Calculated properties

| Compound | Space group | Case | Theory | Remark | Top optical phonon [cm-1] |
|---|---|---|---|---|---|
| Rb2AgBi | Cmcm | - | r2SCAN meta-GGA | without LO-TO splitting | 164 |
| InAl3P3As | P3m1 | - | HISS | without LO-TO splitting | 473 |
| LaCuZnGa2 | I-4m2 | - | MACE-MPA-0 (machine-learned potential) | without LO-TO splitting | 194 |
| Hg4PbSe4Te | Imm2 | - | DFT (PBEsol) | without LO-TO splitting | 163 |
| SrNiAuZn | R3m | - | r2SCAN meta-GGA | without LO-TO splitting | 213 |
| zinc-blende cobalt mononitride | - | - | r2SCAN meta-GGA | without LO-TO splitting | 643 |
| Ag2MgSnCl6 | R3 | - | DFT (PBEsol) | without LO-TO splitting | 247 |
| NbTiMo4 | Cmm2 | - | PET-OMAD-S (machine-learned potential) | without LO-TO splitting | 252 |
| 1T-SiTe2 | P-3m1 | - | r2SCAN+D3(BJ) | without LO-TO splitting | 334 |
| WInO4 | Cmmm | +2% isotropic strain within the (001) plane | HSE06 hybrid DFT | without LO-TO splitting | 798 |
| AsP3O4F4 | P1 | - | rVV10 | without LO-TO splitting | 856 |
| KBaHgAs | F-43m | - | DFT (PBEsol) | without LO-TO splitting | 130 |
| Mg3Cd3Se5Te | P3m1 | [0001] axis strained uniaxially by -2.4% | MACE-MPA-0 (machine-learned potential) | without LO-TO splitting | 286 |
| Ga3AlP4 | R3m | - | DFT (PBEsol) | without LO-TO splitting | 446 |
| InGa4PAs4 | R3m | at 1 GPa | HSE06 hybrid DFT | without LO-TO splitting | 371 |
| Al2Se5 | I4/m | - | DFT (PBEsol) | without LO-TO splitting | 400 |